Formula; Space group; Functional; Sizes of the largest moments within atomic spheres (Cu) [μB]
KCu2P2S6; C2/m; hybrid DFT (HSE06); 0.22